DFT results

* ZrSnS4 (space group C2/c): PET-OMat-S+D3(BJ) (machine-learned potential) lowest optical phonon at the zone centre (negative if imaginary) 47.64 cm⁻¹